First-principles data

When In2H2O2SeS in Pm is calculated with r2SCAN+D4, the electron effective mass is 0.23 m0.